Calculations on BiPd2Sb (space group P-6m2, No. 187) (wavelength: 633, thickness: 10) with GGA-PBEsol yield a CIE 1976 a,b chroma of 9, a solar absorptance of a flat surface of 27 %, a luminous transmittance in daylight (10 nm film) of 29 %, a bandwidth of hyperbolic dispersion of 0.00 eV and a difference in reflectivity between polarization directions at a wavelength of 633 nm of 6 points.